## shorted parallel-plate capacitor made of (0001)-oriented WZ Al₀.₆₇Sc₀.₃₃N and (111)-oriented, titanium-terminated TiN electrodes, 8 cation planes thick, ordered alloy with zigzag chains of the rarer cation, rock-salt TiN strained to fit the film, abrupt single-domain model, polarized from bottom to top, with one added N atom in the layer of cation plane 4 from the bottom, one per 55 Å², neutral cell
r2SCAN+rVV10 results
remark: not checked against measurements; the electrode is strained by up to 5.6%
formation energy of the added N (relative to N2 at 0 K, uncorrected): 2.46 eV
number of electrons that the defect gives the bottom electrode's own atoms (Bader): -0.18
number of electrons that the defect gives the top electrode's own atoms (Bader): -0.04
Bader charge of the added N: -1.35 e